Simulation summary

coherent, periodic multilayer of rock-salt-type SrO and BaO with layers parallel to (111), 2 and 1 cation planes in turn, stress-free, space group P-3m1 | HSE06 on r2SCAN+rVV10 geometries (remark: not checked against measurements) | theoretical VBM–CBM gap: 4.2 eV
the 180° domain wall on (10-10) in wurtzite BN, the zigzag inversion boundary IDB*, at +4% biaxial strain across the polar axis | HSE06 on r2SCAN+rVV10 geometries (remark: not checked against measurements; small changes of the gap are unreliable) | theoretical VBM–CBM gap (of a single domain, on the supercell's k-mesh): 6.9 eV | theoretical VBM–CBM gap (with the walls, on the supercell's k-mesh): 6.8 eV | VBM shift relative to a single domain: 0.02 eV | conduction band offset relative to a single domain: -0.10 eV
bulk Hf0.5Zr0.5O2 in the Pca2_1 phase, ordered alloy, at -2% biaxial strain in its (001) plane | TASK on r2SCAN+rVV10 geometries (remark: not checked against measurements) | theoretical VBM–CBM gap: 5.3 eV
Y,Gd-codoped t-Hf0.5Zr0.5O2 (P42/nmc) with 6.25% Y and 6.25% Gd on the cation sublattice and 3.12% of O sites vacant for charge compensation, stress-free, one quasi-random Hf14Zr14Y2Gd2O62 cell | HSE06 on r2SCAN+rVV10 geometries (remark: not checked against measurements; the tetragonal cell is distorted, and is tetragonal only on average; nearer to cubic than to tetragonal; 4f levels left out) | theoretical VBM–CBM gap (counting any defect levels): 5.6 eV
h-BN-like Al0.67Sc0.33N with 16.7% La substitution on the cation sublattice, layers constrained to be planar, clamped to the wurtzite phase's (0001) plane at -1% biaxial strain, one quasi-random Al24Sc16La8N48 cell | r2SCAN+rVV10 (remark: the same calculation in HSE06 missed its lab check) | theoretical VBM–CBM gap (counting any defect levels): 1.7 eV
bismuth-doped ZrO2, antipolar orthorhombic phase (Pbca), 6.25% of cation sites doped, 1.56% of oxygen sites vacant as compensation, stress-free, one quasi-random Zr30Bi2O63 cell | HSE06 on r2SCAN+rVV10 geometries (remark: not checked against measurements) | theoretical VBM–CBM gap (counting any defect levels): 3.6 eV
polar Pca2₁ orthorhombic Hf0.5Zr0.5O2, (001) film at -1% biaxial strain, one quasi-random Hf16Zr16O64 cell, uniform polarization reversal through the tetragonal structure | HSE06 on r2SCAN+rVV10 geometries | theoretical VBM–CBM gap (at the transition state): 6.0 eV
wurtzite AlN with Sr on 12.5% of the cation sites and Sn on 12.5% of the cation sites, stress-free, one quasi-random Al36Sr6Sn6N48 cell | HSE (remark: this method missed its lab check) | theoretical VBM–CBM gap (counting any defect levels): 2.0 eV
parallel-stacked bilayer GaSe in the AbbA BccB configuration, sites lettered from the bottom, anions in capitals | HSE06 on r2SCAN+rVV10 geometries (remark: not checked against measurements) | theoretical VBM–CBM gap: 2.5 eV
TiO2:Al (rutile, 2 Al_Ti + 1 V_O in 16 f.u.), lowest arrangement found, (100) film at +1% biaxial strain, space group P1 | LDA (remark: not checked against measurements; the rutile cell can't hold a distortion that may lower it) | theoretical VBM–CBM gap: 1.9 eV
(100)-oriented 180° domain boundary in polar orthorhombic HfO2, space group Pca2_1, with the tetragonal pattern kept and the polar layers shifted by half a cell, strained across the polar axis by 0% along a and -3% along b | r2SCAN+rVV10 (remark: not checked against measurements) | theoretical VBM–CBM gap (of a single domain, on the supercell's k-mesh): 4.9 eV | theoretical VBM–CBM gap (with the walls, on the supercell's k-mesh): 4.9 eV | VBM shift relative to a single domain: -0.01 eV | conduction band offset relative to a single domain: 0.02 eV
wurtzite AlN containing 16.7 at.% gadolinium relative to total cations, (0001) film at +3% biaxial strain, one quasi-random Al40Gd8N48 cell | r2SCAN+rVV10 (remark: the same calculation in HSE06 missed its lab check; 4f levels left out) | theoretical VBM–CBM gap (counting any defect levels): 3.5 eV
layered hexagonal (held flat) Al0.83Sc0.17N with Y on 12.5% of the cation sites, stress-free, one quasi-random Al34Sc8Y6N48 cell | GGA-PBEsol (remark: the same calculation in HSE06 missed its lab check) | theoretical VBM–CBM gap (counting any defect levels): 1.7 eV
wurtzite ZnO containing 66.7 at.% magnesium relative to total cations, stress-free, one quasi-random Mg32Zn16O48 cell | r²SCAN (remark: the same calculation in HSE06 missed its lab check) | theoretical VBM–CBM gap (counting any defect levels): 3.0 eV
perovskite polymorph of SrTiO3, (110) film at +1% biaxial strain, space group Cc | r2SCAN+rVV10 (remark: not checked against measurements; its symmetry isn't settled) | theoretical VBM–CBM gap: 2.4 eV
cerium-doped ZrO2 in the polar Pca2_1 phase, Ce on 18.8% of cation sites, stress-free, one quasi-random Zr26Ce6O64 cell | r2SCAN+rVV10 (remark: not checked against measurements) | theoretical VBM–CBM gap (counting any defect levels): 2.2 eV
wurtzite Al0.67Sc0.33N containing 16.7 at.% gallium relative to total cations, (0001) film at +3% biaxial strain, one quasi-random Al24Sc16Ga8N48 cell, uniform polarization reversal through the layered hexagonal structure | HSE06 on r2SCAN+rVV10 geometries | theoretical VBM–CBM gap (at the transition state): 2.8 eV
(110)-oriented 180° domain boundary in polar orthorhombic Hf0.5Zr0.5O2, space group Pca2_1, with the tetragonal pattern reversed and the polar layers in register, cations ordered in planes that alternate along b | HSE06 on r2SCAN+rVV10 geometries (remark: not checked against measurements) | theoretical VBM–CBM gap (of a single domain, on the supercell's k-mesh): 5.7 eV | theoretical VBM–CBM gap (with the walls, on the supercell's k-mesh): 5.7 eV | VBM shift relative to a single domain: -0.02 eV | conduction band offset relative to a single domain: 0.00 eV
wurtzite-type GaN with zinc substituted on 4.17% and germanium on 4.17% of the cation sites, stress-free, one quasi-random Ga44Zn2Ge2N48 cell | r²SCAN (remark: the same calculation in HSE06 missed its lab check) | theoretical VBM–CBM gap (counting any defect levels): 2.1 eV
wurtzite AlN with Y on 25% of the cation sites, stress-free, one quasi-random Al36Y12N48 cell | HSE (remark: this method missed its lab check) | theoretical VBM–CBM gap (counting any defect levels): 4.2 eV
h-BN-like GaN with 16.7% Lu substitution on the cation sublattice, layers constrained to be planar, clamped to the wurtzite phase's (0001) plane at -2% biaxial strain, one quasi-random Ga40Lu8N48 cell | r²SCAN (remark: the same calculation in HSE06 missed its lab check) | theoretical VBM–CBM gap (counting any defect levels): 1.8 eV
Gd,Ti-codoped t-Hf0.5Zr0.5O2 (P42/nmc) with 6.25% Gd and 3.12% Ti on the cation sublattice and 1.56% of O sites vacant for charge compensation, stress-free, one quasi-random Zr15Hf14Gd2TiO63 cell | HSE06 on r2SCAN+rVV10 geometries (remark: not checked against measurements; 4f levels left out) | theoretical VBM–CBM gap (counting any defect levels): 5.3 eV
polar orthorhombic (Pca21) ZrO2, (001) film at +3% biaxial strain | HSE06 on r2SCAN+rVV10 geometries (remark: not checked against measurements) | theoretical VBM–CBM gap: 5.6 eV
wurtzite GaN doped with Hf (12.5% of cation sites), charge-compensated by cation vacancies (4.17% of cation sites), stress-free, one quasi-random Ga40Hf6N48 cell | GGA-PBEsol (remark: the same calculation in HSE06 missed its lab check) | theoretical VBM–CBM gap (counting any defect levels): 1.5 eV